First-principles data

Calculations on an Ru atom occupying an Ta site in amorphous Ru37Ta37N26 (site-averaged) with RPBE on r2SCAN geometries (remark: not checked against measurements; a learned potential made the glass; only 2 sites gave a value; sites were chosen for an easy hop of the host's atom) yield an energy gained on bringing a Ta vacancy from far away to a neighbouring site of -0.12 eV, a migration energy for exchange with a neighbouring Ta vacancy of 0.87 eV and an activation energy of the vacancy hop relative to that of Ta itself (difference in barriers minus vacancy binding) of -0.51 eV. With PBEsol on r2SCAN geometries, we obtain for an Rh atom occupying an Ta site in amorphous Ru50Ta50 (site-averaged) (remark: not checked against measurements; a learned potential made the glass; only 2 sites gave a value; sites were chosen for an easy hop of the host's atom) an energy gained on bringing a Ta vacancy from far away to a neighbouring site of -0.09 eV and a migration energy for exchange with a neighbouring Ta vacancy of 1.26 eV. Calculations on an Ir atom occupying an Ta site in amorphous Ta4N (site-averaged) with RPBE on r2SCAN geometries (remark: not checked against measurements; a learned potential made the glass; sites were chosen for an easy hop of the host's atom) yield an energy gained on bringing a Ta vacancy from far away to a neighbouring site of -0.08 eV, a migration energy for exchange with a neighbouring Ta vacancy of 1.71 eV and an activation energy of the vacancy hop relative to that of Ta itself (difference in barriers minus vacancy binding) of 0.90 eV. With PBEsol on r2SCAN geometries, we obtain for an B atom occupying an Ta site in amorphous Ta4N5 (site-averaged) (remark: not checked against measurements; a learned potential made the glass; some hops differ from the host atom's; only 2 sites gave a value; sites were chosen for an easy hop of the host's atom) an energy gained on bringing a Ta vacancy from far away to a neighbouring site of -0.15 eV and an activation energy of the vacancy hop relative to that of Ta itself (difference in barriers minus vacancy binding) of -0.14 eV. Calculations on an La atom occupying an Ta site in amorphous Ta50Si20N30 (site-averaged) with PBEsol on r2SCAN geometries (remark: not checked against measurements; a learned potential made the glass; only 2 sites gave a value; sites were chosen for an easy hop of the host's atom) yield an energy gained on bringing a Ta vacancy from far away to a neighbouring site of 1.36 eV. With r²SCAN, we obtain for an Na atom occupying an Ta site in amorphous Ta2N (site-averaged) (remark: not checked against measurements; a learned potential made the glass; only 1 site gave a value; sites were chosen for an easy hop of the host's atom) an energy gained on bringing a Ta vacancy from far away to a neighbouring site of 1.76 eV. Calculations on an Ti atom occupying an Ta site in amorphous Ta4N (site-averaged) with RPBE on r2SCAN geometries (remark: not checked against measurements; a learned potential made the glass; sites were chosen for an easy hop of the host's atom) yield an energy gained on bringing a Ta vacancy from far away to a neighbouring site of -0.06 eV. Calculations on an Sn atom occupying an Ta site in amorphous Ta50Si20N30 (site-averaged) with RPBE on r2SCAN geometries (remark: not checked against measurements; a learned potential made the glass; some hops differ from the host atom's; sites were chosen for an easy hop of the host's atom) yield an energy gained on bringing a Ta vacancy from far away to a neighbouring site of 0.71 eV. With r²SCAN, we obtain for an Ti atom occupying an Ta site in amorphous TaN (site-averaged) (remark: not checked against measurements; a learned potential made the glass; sites were chosen for an easy hop of the host's atom) an energy gained on bringing a Ta vacancy from far away to a neighbouring site of -0.04 eV, a migration energy for exchange with a neighbouring Ta vacancy of 1.04 eV and an activation energy of the vacancy hop relative to that of Ta itself (difference in barriers minus vacancy binding) of -0.50 eV. With RPBE on r2SCAN geometries, we obtain for Pd on Ta's site in amorphous Ta36Si14N50 (mean over sites) (remark: not checked against measurements; a learned potential made the glass; the glass settled further at some sites; some hops differ from the host atom's; only 1 site gave a value; sites were chosen for an easy hop of the host's atom) an energy gained on bringing a Ta vacancy from far away to a neighbouring site of -0.75 eV and an activation energy of the vacancy hop relative to that of Ta itself (difference in barriers minus vacancy binding) of -0.01 eV. With PBEsol on r2SCAN geometries, we obtain for Ru on Ta's site in amorphous Ta75Si25 (mean over sites) (remark: not checked against measurements; a learned potential made the glass; sites were chosen for an easy hop of the host's atom) an energy gained on bringing a Ta vacancy from far away to a neighbouring site of -0.05 eV, a migration energy for exchange with a neighbouring Ta vacancy of 1.09 eV and an activation energy of the vacancy hop relative to that of Ta itself (difference in barriers minus vacancy binding) of 0.74 eV. Calculations on V on Ta's site in amorphous Ru50Ta50 (mean over sites) with RPBE on r2SCAN geometries (remark: not checked against measurements; a learned potential made the glass; only 1 site gave a value; sites were chosen for an easy hop of the host's atom) yield an energy gained on bringing a Ta vacancy from far away to a neighbouring site of -0.02 eV.